DFT results

sublimation 1/2 Ti2(C7H12N3)4(NtBu)2(s) → TiC18H33N7(g) (C7H12N3 has SMILES C1CN=C2[N-]CCCN2C1), molecular crystal, space group Pbca, 4 formula units per primitive cell by PBE0-D4//rev-vdW-DF2 (remark: the same calculation in rev-vdW-DF2 missed its lab check on differences between like compounds) → electronic sublimation energy (no vibrational corrections) 177.7 kJ mol⁻¹, heat of sublimation at 298 K (approximated as static energy − 2RT) 172.7 kJ mol⁻¹
solid Ce2(dme)3(hfac)6, molecular crystal, space group P21/c, 2 formula units per primitive cell, an ordered model of a disordered crystal by r2SCAN+rVV10//rev-vdW-DF2 (remark: the same calculation in rev-vdW-DF2 missed its lab check on differences between like compounds) → electronic sublimation energy (no vibrational corrections) 287.1 kJ mol⁻¹, heat of sublimation at 298 K (approximated as static energy − 2RT) 282.1 kJ mol⁻¹
solid C18H54AsN3Si6 (SMILES C[Si](C)(C)N([As](N([Si](C)(C)C)[Si](C)(C)C)N([Si](C)(C)C)[Si](C)(C)C)[Si](C)(C)C), molecular crystal, space group P21/c, 4 formula units per primitive cell, an ordered model of a disordered crystal by r2SCAN-D4//rev-vdW-DF2 (remark: the same calculation in rev-vdW-DF2 missed its lab check on differences between like compounds) → electronic sublimation energy (no vibrational corrections) 116.5 kJ mol⁻¹, heat of sublimation at 298 K (approximated as static energy − 2RT) 111.5 kJ mol⁻¹, D4 dispersion contribution to the static sublimation energy 92.8 kJ mol⁻¹
solid Pt(cod)(C4F9)2 (C4F9 has SMILES F[C-](F)C(F)(F)C(F)(F)C(F)(F)F), molecular crystal, space group P-1, 4 formula units per primitive cell by r2SCAN+rVV10//rev-vdW-DF2 (remark: the same calculation in rev-vdW-DF2 missed its lab check on differences between like compounds) → electronic sublimation energy (no vibrational corrections) 154.8 kJ mol⁻¹, heat of sublimation at 298 K (approximated as static energy − 2RT) 149.9 kJ mol⁻¹
sublimation reaction 2 MoSF4(s) → Mo2F8S2(g), chain structure, space group Pca21, 24 formula units per primitive cell by PBE0-D4//rev-vdW-DF2 (remark: the same calculation in rev-vdW-DF2 missed its lab check on differences between like compounds; the volume may be wrong, to judge by measurements) → electronic sublimation energy (no vibrational corrections) 104.3 kJ mol⁻¹, heat of sublimation at 298 K (approximated as static energy − 2RT) 99.3 kJ mol⁻¹
solid Bi(C5H9O)3 (C5H9O has SMILES CC(C)=CC[O-]), molecules joined by long bonds, space group P21/c, 4 formula units per primitive cell by r2SCAN-D4//rev-vdW-DF2 (remark: the same calculation in rev-vdW-DF2 missed its lab check on differences between like compounds; the crystal's bond lengths may be wrong, to judge by measurements) → electronic sublimation energy (no vibrational corrections) 177.1 kJ mol⁻¹, heat of sublimation at 298 K (approximated as static energy − 2RT) 172.1 kJ mol⁻¹, D4 dispersion contribution to the static sublimation energy 74.2 kJ mol⁻¹
solid-phase Os3(CO)9Se2, molecular crystal, space group P-1, 2 formula units per primitive cell by r2SCAN-D4//rev-vdW-DF2 (remark: the same calculation in rev-vdW-DF2 missed its lab check on differences between like compounds) → electronic sublimation energy (no vibrational corrections) 122.5 kJ mol⁻¹, molar enthalpy of sublimation at T = 298 K 118.2 kJ mol⁻¹, D4 dispersion contribution to the static sublimation energy 85.8 kJ mol⁻¹
sublimation 1/2 In2(C4H7O3)2(Me)4(s) → InC6H13O3(g) (C4H7O3 has SMILES COC(=O)C(C)[O-]), molecular crystal, space group P1, 1 formula unit per primitive cell by r2SCAN+rVV10//rev-vdW-DF2 (remark: the same calculation in rev-vdW-DF2 missed its lab check on differences between like compounds) → electronic sublimation energy (no vibrational corrections) 144.5 kJ mol⁻¹, molar enthalpy of sublimation at T = 298 K 138.7 kJ mol⁻¹
solid Fe(C7H5Cl2)(C5H5) (C7H5Cl2 has SMILES ClC(Cl)=C[c-]1cccc1), molecular crystal, space group P21/c, 4 formula units per primitive cell by r2SCAN+rVV10//rev-vdW-DF2 (remark: the same calculation in rev-vdW-DF2 missed its lab check on differences between like compounds) → electronic sublimation energy (no vibrational corrections) 111.6 kJ mol⁻¹, molar enthalpy of sublimation at T = 298 K 106.4 kJ mol⁻¹
solid W(C11H19N2)2(NtBu)O (C11H19N2 has SMILES CC(C)(C)c1cc(C(C)(C)C)[n-]n1), molecular crystal, space group P-1, 2 formula units per primitive cell, hypothetical packing copied from the Mo analogue by rev-vdW-DF2 (remark: this method missed its lab check on differences between like compounds; this functional's sublimation energies depend on the pseudopotentials) → electronic sublimation energy (no vibrational corrections) 160.5 kJ mol⁻¹, heat of sublimation at 298 K (approximated as static energy − 2RT) 155.5 kJ mol⁻¹, energy required to separate the crystal into isolated molecules frozen at their crystal geometry 173.4 kJ mol⁻¹, monomer relaxation energy E(optimized) − E(crystal geometry) -12.9 kJ mol⁻¹
solid-phase Os(CO)4Cl2, molecular crystal, space group C2/c, 2 formula units per primitive cell by r2SCAN-D4//rev-vdW-DF2 (remark: the same calculation in rev-vdW-DF2 missed its lab check on differences between like compounds) → electronic sublimation energy (no vibrational corrections) 93.8 kJ mol⁻¹, molar enthalpy of sublimation at T = 298 K 88.5 kJ mol⁻¹, D4 dispersion contribution to the static sublimation energy 43.9 kJ mol⁻¹
solid Ni(C11H17O2)2 (C11H17O2 has SMILES C=CCCCCC(C(C)=O)=C(C)[O-]), molecular crystal, space group P2/c, 2 formula units per primitive cell by rev-vdW-DF2 (remark: this method missed its lab check on differences between like compounds; this functional's sublimation energies depend on the pseudopotentials) → electronic sublimation energy (no vibrational corrections) 195.1 kJ mol⁻¹, heat of sublimation at 298 K (approximated as static energy − 2RT) 190.1 kJ mol⁻¹, energy required to separate the crystal into isolated molecules frozen at their crystal geometry 201.9 kJ mol⁻¹, monomer relaxation energy E(optimized) − E(crystal geometry) -6.9 kJ mol⁻¹
solid C6H18Cl2NSbSi2 (SMILES C[Si](C)(C)[N]([Sb]([Cl])[Cl])[Si](C)(C)C), molecular crystal, space group P32, 9 formula units per primitive cell by PBE0-D4//rev-vdW-DF2 (remark: the same calculation in rev-vdW-DF2 missed its lab check on differences between like compounds) → electronic sublimation energy (no vibrational corrections) 97.6 kJ mol⁻¹, heat of sublimation at 298 K (approximated as static energy − 2RT) 92.7 kJ mol⁻¹, D4 dispersion contribution to the static sublimation energy 103.6 kJ mol⁻¹
the sublimation Al2(C6H15OSi)4H2(s) → Al2(C6H15OSi)4H2(g) (C6H15OSi has SMILES CC(C)(C)[Si](C)(C)[O-]), molecular crystal, space group Pbcn, 4 formula units per primitive cell by r2SCAN+rVV10//rev-vdW-DF2 (remark: the same calculation in rev-vdW-DF2 missed its lab check on differences between like compounds) → electronic sublimation energy (no vibrational corrections) 158.3 kJ mol⁻¹, heat of sublimation at 298 K (approximated as static energy − 2RT) 153.4 kJ mol⁻¹
solid Y(hfac)3(C4H6N2)2 (C4H6N2 has SMILES Cn1ccnc1), molecular crystal, space group C2/c, 2 formula units per primitive cell, hypothetical packing copied from the Dy analogue, an ordered model of a disordered crystal by r2SCAN-D4//rev-vdW-DF2 (remark: the same calculation in rev-vdW-DF2 missed its lab check on differences between like compounds) → electronic sublimation energy (no vibrational corrections) 161.8 kJ mol⁻¹, molar enthalpy of sublimation at T = 298 K 154.5 kJ mol⁻¹, D4 dispersion contribution to the static sublimation energy 93.0 kJ mol⁻¹
solid Y(thd)3(bipy), molecular crystal, space group P-1, 2 formula units per primitive cell, hypothetical packing copied from the Dy analogue by r2SCAN-D4//rev-vdW-DF2 (remark: the same calculation in rev-vdW-DF2 missed its lab check on differences between like compounds) → electronic sublimation energy (no vibrational corrections) 181.6 kJ mol⁻¹, molar enthalpy of sublimation at T = 298 K 177.3 kJ mol⁻¹, D4 dispersion contribution to the static sublimation energy 137.6 kJ mol⁻¹